Calculations on N on O's site next to Sn on Hf's site in monoclinic HfO2 (P21/c) (charge +2, spin 1/2, on the O site with 3 Hf at a mean 2.08 Å, about C1 symmetry, nucleus: Hf with 7 O at 2.03 to 2.25 Å, 3.08 Å from the atom with the most spin) with HSE06 (remark: the isotropic part lacks core polarization) yield a ¹⁷⁷Hf isotropic hyperfine parameter a_iso of 25.7 MHz and an axial part (A∥ − A_iso)/2 of the ¹⁷⁷Hf hyperfine tensor of 2.66 MHz.